First-principles data

crystal & symmetry & system & functional & density of states within about 0.4 eV of the Fermi level [states/eV per atom] \\
\hline
Ta$_4$Cr$_3$ & Cmmm & vanadium substitutional on tantalum (15-fold site), site fraction 1/16 & DFT-HSE06 & 0.572 \\